Computed values

amorphous multicomponent oxide with In, Ga and Zn cations in a mole ratio of 4:2:3, In atom (bonded to 6 O; 2.61 Å from the defect) at interstitial H (charge -1; as a hydroxyl; nearest metals In at 2.6 Å, In at 2.7 Å, In at 3.0 Å, Zn at 3.0 Å and In at 3.2 Å) by r2SCAN (remark: not checked against measurements; a learned potential made the glass; metals trap two of the electrons, and in HSE06 such forms are almost never as stable as charge +1; without the cell's charged background, about 0.2 eV higher per unit of positive charge; with the core hole its sign may differ) => initial-state In 1s binding-energy shift (relative to its element's mean in the defect-free film) -0.26 eV, initial-state In 1s binding-energy shift (relative to the same atom without the defect) -0.10 eV
the reaction cyclo[CCHCHCHCHCH]* → CHCHCHCHCCH* on N/Ti-terminated TiN(100) by harmonic transition-state theory on rev-vdW-DF2 (remark: this method missed its lab check on barriers) => log10 of the forward rate constant in s⁻¹ (200 °C) -15.4, log10 of the forward rate constant in s⁻¹ (300 °C) -10.5, log10 of the forward rate constant in s⁻¹ (400 °C) -7.0, log10 of the backward rate constant in s⁻¹ (300 °C) 6.7
the reaction CH3CH(CH3)NC(CH2)NCH(CH3)CH3* → CH3CH(CH3)NC(CH2)NC(CH3)CH3* + H* on Ni/Si-terminated NiSi(111) by RPBE//rev-vdW-DF2 (remark: not checked against measurements) => reaction energy (each species adsorbed separately) 0.21 eV
electron-impact ion-pair formation from gas-phase VCl3(NCO) giving VCl2(NCO)⁺ and Cl⁻ by PBE0-D3(BJ)//ωB97X-D3(BJ) (remark: not checked against measurements) => thermochemical threshold energy at 0 K 8.55 eV